Calculated properties

| crystal | space group | theory | result |
|---|---|---|---|
| Se$_3$SnSr$_2$ | Imm2 | r2SCAN+rVV10 | formation energy ΔE$_{cp}$ relative to the most competing phases 34 meV/atom |
| gamma-HTi | P4$_2$/mmc | r2SCAN meta-GGA | lowest Drude plasma frequency in any crystal direction 2.53 eV; largest principal plasma frequency 4.43 eV; rms Fermi velocity 3.09 10⁵ m/s; ρλ 15.3 10⁻¹⁶ Ω m²; ρ$_{0λ}$ along the optimal transport axis 8.8 10⁻¹⁶ Ω m²; resistivity times electron mean free path along the axis where the product is largest 24.4 10⁻¹⁶ Ω m² |